First-principles data

## MoAl2O6 [P42/mnm, #136], NSP calculation
r2SCAN results
computed band gap: 1.22 eV